DFT results

r2SCAN + a Boltzmann size-effect model gives gamma-TiAl (P4/mmm) (J ⟂ [010] within the (101) surface plane, single crystal, Fuchs-Sondheimer-type diffuse surfaces with p = 0) (remark: not checked against measurements; its bulk resistivity comes from a calculation that missed its lab check) a ρ(295 K) of a square wire, w = h = 5 nm of 44.0 uOhm cm, a ρ(295 K) of a square wire, w = h = 10 nm of 32.2 uOhm cm and a ρ(295 K) of a square wire, w = h = 20 nm of 26.2 uOhm cm.

r2SCAN + a Boltzmann size-effect model predicts that Nb₂B₃ (Cmcm) ((011) surface orientation, [100] transport direction, no grain boundaries, purely diffuse surface scattering) (remark: not checked against measurements; its bulk resistivity comes from a calculation that missed its lab check) has a ρ(295 K) of a square wire, w = h = 5 nm of 37.4 uOhm cm, a ρ(295 K) of a square wire, w = h = 10 nm of 24.2 uOhm cm and a ρ(295 K) of a square wire, w = h = 20 nm of 17.6 uOhm cm.

RPBE + a Boltzmann size-effect model predicts that LiIrIn₂ (Fm3̄m) (grain-boundary-free, perfectly rough surfaces (p = 0), orientationally averaged) (remark: not checked against measurements; its bulk resistivity comes from a calculation that missed its lab check) has a ρ(295 K) of a square wire, w = h = 5 nm of 30.3 uOhm cm, a ρ(295 K) of a square wire, w = h = 10 nm of 20.4 uOhm cm, a ρ(295 K) of a square wire, w = h = 20 nm of 15.4 uOhm cm and a ρ(295 K) of a square wire, w = h = 50 nm of 12.4 uOhm cm.

r2SCAN + a Boltzmann size-effect model predicts that fluorite-type AuIn₂ (J ⟂ [101̄] within the (111) surface plane, single crystal, Fuchs-Sondheimer-type diffuse surfaces with p = 0) (remark: not checked against measurements; its bulk resistivity comes from a calculation that missed its lab check) has a ρ(295 K) of a square wire, w = h = 5 nm of 29.5 uOhm cm, a ρ(295 K) of a square wire, w = h = 10 nm of 18.6 uOhm cm and a ρ(295 K) of a square wire, w = h = 20 nm of 13.0 uOhm cm.